Computed values

[vdW-DF] CaTiSb2 [#166] (remark: doubtful: it includes the strain energy of another functional's geometry): heat of formation = -0.68 eV atom⁻¹
[PBEsol] ScTaN2 [#160]: heat of formation = -1.74 eV atom⁻¹
[rSCAN] SrCaMgH6 [#156], SL with (m, n) = (1, 1) (remark: doubtful: it includes the strain energy of another functional's geometry): heat of formation = -0.51 eV atom⁻¹
[SevenNet-l3i5 (machine-learned potential)] Pd4Ag2AlGa [#47], SL with (m, n) = (1, 1): heat of formation = -0.57 eV atom⁻¹